DFT results

* MoCr3 [Cmcm, #63]: MACE-MPA-0 (machine-learned potential) shear modulus (Hill average) 110.9 GPa, Young's modulus (Hill average) 291.5 GPa, Poisson's ratio (Hill average) 0.315, longitudinal speed of sound in a polycrystal 7.123 km/s, transverse speed of sound in a polycrystal 3.703 km/s, elastic Debye temperature 525.6 K